DFT results

an isolated neutral N–Sb atom pair (lowest electronic state found, relative to the separate atoms) was studied in scalar-relativistic PBE0 (remark: not checked against measurements), where its interaction energy (0.15 Å apart) equals 11632.6 eV, its interaction energy (0.2 Å apart) equals 6752.1 eV, its interaction energy (0.25 Å apart) equals 4184.3 eV, its interaction energy (0.3 Å apart) equals 2746.0 eV, its interaction energy (0.35 Å apart) equals 1902.9 eV and its interaction energy (0.4 Å apart) equals 1375.2 eV. an isolated neutral Hf–Pt atom pair (lowest electronic state found, relative to the separate atoms) was studied in scalar-relativistic r2SCAN (remark: not checked against measurements; lacks spin-orbit coupling, which matters here), where its interaction energy (1.8 Å apart) equals -0.860 eV and its interaction energy (2 Å apart) equals -4.747 eV. Within scalar-relativistic ωB97M-V, an isolated neutral Tc–Ta atom pair (lowest electronic state found, relative to the separate atoms) (remark: not checked against measurements; lacks spin-orbit coupling, which matters here) is found to have an interaction energy (1.1 Å apart) of 124.1 eV, an interaction energy (1.2 Å apart) of 72.23 eV, an interaction energy (1.3 Å apart) of 40.60 eV, an interaction energy (1.4 Å apart) of 21.27 eV, an interaction energy (1.5 Å apart) of 9.624 eV and an interaction energy (1.6 Å apart) of 2.826 eV. an isolated pair of neutral Mo and Ta atoms (lowest electronic state found, relative to the separate atoms) was studied in scalar-relativistic CCSD(T) (remark: not checked against measurements; lacks spin-orbit coupling, which matters here; less sure, as one determinant describes the pair poorly), where its interaction energy (1.4 Å apart) equals 22.59 eV, its interaction energy (1.5 Å apart) equals 10.71 eV, its interaction energy (1.6 Å apart) equals 3.753 eV and its interaction energy (2 Å apart) equals -3.440 eV. Within scalar-relativistic PBE0, an isolated neutral Tc–Cd atom pair (lowest electronic state found, relative to the separate atoms) (remark: not checked against measurements) is found to have an interaction energy (0.35 Å apart) of 8220.1 eV, an interaction energy (0.4 Å apart) of 5633.2 eV, an interaction energy (0.45 Å apart) of 4016.4 eV, an interaction energy (0.5 Å apart) of 2967.2 eV, an interaction energy (0.6 Å apart) of 1700.8 eV and an interaction energy (0.7 Å apart) of 989.5 eV. Within scalar-relativistic LDA, an isolated neutral Si–P atom pair (lowest electronic state found, relative to the separate atoms) (remark: not checked against measurements) is found to have an interaction energy (1.5 Å apart) of 1.509 eV, an interaction energy (1.6 Å apart) of -1.453 eV and an interaction energy (1.8 Å apart) of -4.221 eV. Within scalar-relativistic MP2, an isolated pair of neutral Be and Ne atoms (lowest electronic state found, relative to the separate atoms) (remark: not checked against measurements) is found to have an interaction energy (0.05 Å apart) of 8352.6 eV, an interaction energy (0.07 Å apart) of 5366.2 eV, an interaction energy (0.1 Å apart) of 3236.2 eV, an interaction energy (0.125 Å apart) of 2290.2 eV, an interaction energy (0.15 Å apart) of 1687.8 eV and an interaction energy (0.2 Å apart) of 995.5 eV. an isolated pair of neutral Kr and Sn atoms (lowest electronic state found, relative to the separate atoms) was studied in scalar-relativistic MP2 (remark: not checked against measurements), where its interaction energy (1.5 Å apart) equals 32.81 eV, its interaction energy (1.6 Å apart) equals 22.87 eV, its interaction energy (1.8 Å apart) equals 11.11 eV, its interaction energy (2 Å apart) equals 5.385 eV, its interaction energy (2.2 Å apart) equals 2.574 eV and its interaction energy (2.4 Å apart) equals 1.182 eV. an isolated neutral B–Ir atom pair (lowest electronic state found, relative to the separate atoms) was studied in scalar-relativistic MP2 (remark: not checked against measurements; lacks spin-orbit coupling, which matters here; far from CCSD(T), as second order isn't enough), where its interaction energy (1.4 Å apart) equals -2.953 eV and its interaction energy (1.5 Å apart) equals -5.058 eV. an isolated pair of neutral O and P atoms (lowest electronic state found, relative to the separate atoms) was studied in scalar-relativistic Hartree-Fock (remark: not checked against measurements), where its interaction energy (0.8 Å apart) equals 71.02 eV, its interaction energy (0.9 Å apart) equals 36.94 eV, its interaction energy (1 Å apart) equals 17.39 eV, its interaction energy (1.1 Å apart) equals 6.568 eV, its interaction energy (1.2 Å apart) equals 0.892 eV and its interaction energy (1.3 Å apart) equals -1.772 eV. Within scalar-relativistic Hartree-Fock, an isolated neutral H–Si atom pair (lowest electronic state found, relative to the separate atoms) (remark: not checked against measurements) is found to have an interaction energy (0.6 Å apart) of 35.98 eV, an interaction energy (0.7 Å apart) of 21.80 eV, an interaction energy (0.8 Å apart) of 12.51 eV, an interaction energy (0.9 Å apart) of 6.553 eV, an interaction energy (1 Å apart) of 2.779 eV and an interaction energy (1.1 Å apart) of 0.434 eV. Within scalar-relativistic LDA, an isolated neutral I–Au atom pair (lowest electronic state found, relative to the separate atoms) (remark: not checked against measurements) is found to have an interaction energy (0.4 Å apart) of 8884.9 eV, an interaction energy (0.45 Å apart) of 6207.6 eV, an interaction energy (0.5 Å apart) of 4493.7 eV, an interaction energy (0.6 Å apart) of 2516.4 eV, an interaction energy (0.7 Å apart) of 1454.7 eV and an interaction energy (0.8 Å apart) of 871.9 eV. Within scalar-relativistic CCSD(T), an isolated neutral C–Hg atom pair (lowest electronic state found, relative to the separate atoms) (remark: not checked against measurements) is found to have an interaction energy (0.5 Å apart) of 774.1 eV, an interaction energy (0.6 Å apart) of 436.3 eV, an interaction energy (0.7 Å apart) of 250.3 eV, an interaction energy (0.8 Å apart) of 147.4 eV, an interaction energy (0.9 Å apart) of 89.27 eV and an interaction energy (1 Å apart) of 55.28 eV. Within scalar-relativistic CCSD(T), an isolated neutral Li–Al atom pair (lowest electronic state found, relative to the separate atoms) (remark: not checked against measurements) is found to have an interaction energy (0.05 Å apart) of 8102.9 eV, an interaction energy (0.07 Å apart) of 5202.8 eV, an interaction energy (0.1 Å apart) of 3126.0 eV, an interaction energy (0.125 Å apart) of 2205.8 eV, an interaction energy (0.15 Å apart) of 1626.0 eV and an interaction energy (0.2 Å apart) of 971.9 eV. Within scalar-relativistic PBE0, an isolated neutral Ar–Fe atom pair (lowest electronic state found, relative to the separate atoms) (remark: not checked against measurements) is found to have an interaction energy (0.5 Å apart) of 907.5 eV, an interaction energy (0.6 Å apart) of 521.6 eV, an interaction energy (0.7 Å apart) of 289.0 eV, an interaction energy (0.8 Å apart) of 166.5 eV, an interaction energy (0.9 Å apart) of 103.5 eV and an interaction energy (1 Å apart) of 68.48 eV. Within scalar-relativistic Hartree-Fock, an isolated pair of neutral Ca and Re atoms (lowest electronic state found, relative to the separate atoms) (remark: not checked against measurements; lacks spin-orbit coupling, which matters here) is found to have an interaction energy (1.6 Å apart) of 14.19 eV, an interaction energy (1.8 Å apart) of 7.886 eV, an interaction energy (2 Å apart) of 5.094 eV, an interaction energy (2.2 Å apart) of 3.466 eV and an interaction energy (2.4 Å apart) of 2.186 eV. Within scalar-relativistic CCSD(T), an isolated neutral Mn–Se atom pair (lowest electronic state found, relative to the separate atoms) (remark: not checked against measurements; less sure, as one determinant describes the pair poorly) is found to have an interaction energy (1.1 Å apart) of 68.07 eV. an isolated pair of neutral Cr and Au atoms (lowest electronic state found, relative to the separate atoms) was studied in scalar-relativistic LDA (remark: not checked against measurements), where its interaction energy (1.3 Å apart) equals 38.46 eV, its interaction energy (1.4 Å apart) equals 24.14 eV, its interaction energy (1.5 Å apart) equals 14.38 eV, its interaction energy (1.6 Å apart) equals 8.039 eV, its interaction energy (1.8 Å apart) equals 1.207 eV and its interaction energy (2 Å apart) equals -1.638 eV. Within scalar-relativistic r2SCAN, an isolated neutral Se–Ta atom pair (lowest electronic state found, relative to the separate atoms) (remark: not checked against measurements) is found to have an interaction energy (0.8 Å apart) of 498.9 eV and an interaction energy (0.9 Å apart) of 306.5 eV. an isolated pair of neutral Li and Te atoms (lowest electronic state found, relative to the separate atoms) was studied in scalar-relativistic MP2 (remark: not checked against measurements), where its interaction energy (0.8 Å apart) equals 84.97 eV, its interaction energy (0.9 Å apart) equals 54.24 eV, its interaction energy (1 Å apart) equals 35.76 eV, its interaction energy (1.1 Å apart) equals 24.25 eV, its interaction energy (1.2 Å apart) equals 16.67 eV and its interaction energy (1.3 Å apart) equals 11.37 eV. Within scalar-relativistic PBE0, an isolated pair of neutral Rb and Sn atoms (lowest electronic state found, relative to the separate atoms) (remark: not checked against measurements) is found to have an interaction energy (0.3 Å apart) of 10904.8 eV, an interaction energy (0.35 Å apart) of 7457.5 eV, an interaction energy (0.4 Å apart) of 5218.9 eV, an interaction energy (0.45 Å apart) of 3686.9 eV, an interaction energy (0.5 Å apart) of 2691.5 eV and an interaction energy (0.6 Å apart) of 1548.7 eV. Within scalar-relativistic ωB97M-V, an isolated neutral Al–Mo atom pair (lowest electronic state found, relative to the separate atoms) (remark: not checked against measurements) is found to have an interaction energy (1.1 Å apart) of 66.21 eV, an interaction energy (1.2 Å apart) of 42.90 eV, an interaction energy (1.3 Å apart) of 27.65 eV, an interaction energy (1.4 Å apart) of 17.76 eV, an interaction energy (1.5 Å apart) of 11.31 eV and an interaction energy (1.6 Å apart) of 7.083 eV. Within scalar-relativistic LDA, an isolated neutral Ne–Mn atom pair (lowest electronic state found, relative to the separate atoms) (remark: not checked against measurements) is found to have an interaction energy (0.4 Å apart) of 1015.6 eV, an interaction energy (0.45 Å apart) of 710.6 eV, an interaction energy (0.5 Å apart) of 507.0 eV, an interaction energy (0.6 Å apart) of 275.7 eV, an interaction energy (0.7 Å apart) of 164.0 eV and an interaction energy (0.8 Å apart) of 104.7 eV. an isolated neutral C–Sr atom pair (lowest electronic state found, relative to the separate atoms) was studied in scalar-relativistic Hartree-Fock (remark: not checked against measurements), where its interaction energy (0.4 Å apart) equals 958.9 eV, its interaction energy (0.45 Å apart) equals 696.5 eV, its interaction energy (0.5 Å apart) equals 519.0 eV, its interaction energy (0.6 Å apart) equals 306.7 eV, its interaction energy (0.7 Å apart) equals 189.4 eV and its interaction energy (0.8 Å apart) equals 117.1 eV. an isolated pair of neutral Na and Mo atoms (lowest electronic state found, relative to the separate atoms) was studied in scalar-relativistic Hartree-Fock (remark: not checked against measurements), where its interaction energy (1.1 Å apart) equals 61.05 eV, its interaction energy (1.2 Å apart) equals 41.96 eV, its interaction energy (1.3 Å apart) equals 29.21 eV, its interaction energy (1.4 Å apart) equals 20.22 eV, its interaction energy (1.5 Å apart) equals 14.17 eV and its interaction energy (1.6 Å apart) equals 10.09 eV. Within scalar-relativistic PBE0, an isolated neutral Na–Xe atom pair (lowest electronic state found, relative to the separate atoms) (remark: not checked against measurements; the basis may hold a barely bound electron too tightly) is found to have an interaction energy (0.35 Å apart) of 2995.0 eV. Within scalar-relativistic Hartree-Fock, an isolated neutral Ar–Ag atom pair (lowest electronic state found, relative to the separate atoms) (remark: not checked against measurements) is found to have an interaction energy (2 Å apart) of 3.006 eV, an interaction energy (2.2 Å apart) of 1.603 eV, an interaction energy (2.4 Å apart) of 0.911 eV, an interaction energy (2.6 Å apart) of 0.549 eV, an interaction energy (2.8 Å apart) of 0.346 eV and an interaction energy (3 Å apart) of 0.225 eV. an isolated neutral Y–Xe atom pair (lowest electronic state found, relative to the separate atoms) was studied in scalar-relativistic r2SCAN (remark: not checked against measurements), where its interaction energy (1.4 Å apart) equals 68.00 eV, its interaction energy (1.5 Å apart) equals 48.82 eV, its interaction energy (1.6 Å apart) equals 35.06 eV, its interaction energy (1.8 Å apart) equals 18.00 eV, its interaction energy (2 Å apart) equals 9.289 eV and its interaction energy (2.2 Å apart) equals 4.770 eV. an isolated neutral Fe–Se atom pair (lowest electronic state found, relative to the separate atoms) was studied in scalar-relativistic PBE0 (remark: not checked against measurements), where its interaction energy (0.6 Å apart) equals 791.1 eV, its interaction energy (0.7 Å apart) equals 468.6 eV, its interaction energy (0.8 Å apart) equals 281.0 eV, its interaction energy (0.9 Å apart) equals 169.7 eV, its interaction energy (1 Å apart) equals 102.5 eV and its interaction energy (1.1 Å apart) equals 63.52 eV. Within scalar-relativistic Hartree-Fock, an isolated pair of neutral Li and Ta atoms (lowest electronic state found, relative to the separate atoms) (remark: not checked against measurements) is found to have an interaction energy (0.4 Å apart) of 689.7 eV, an interaction energy (0.45 Å apart) of 496.4 eV, an interaction energy (0.5 Å apart) of 364.0 eV and an interaction energy (0.6 Å apart) of 206.7 eV. Within scalar-relativistic ωB97M-V, an isolated neutral Li–Cd atom pair (lowest electronic state found, relative to the separate atoms) (remark: not checked against measurements) is found to have an interaction energy (0.35 Å apart) of 849.3 eV, an interaction energy (0.4 Å apart) of 598.0 eV, an interaction energy (0.45 Å apart) of 433.3 eV, an interaction energy (0.5 Å apart) of 322.8 eV, an interaction energy (0.6 Å apart) of 191.9 eV and an interaction energy (0.7 Å apart) of 120.3 eV. an isolated neutral Tc–Pd atom pair (lowest electronic state found, relative to the separate atoms) was studied in scalar-relativistic CCSD(T) (remark: not checked against measurements), where its interaction energy (1.5 Å apart) equals 16.68 eV and its interaction energy (1.6 Å apart) equals 10.18 eV.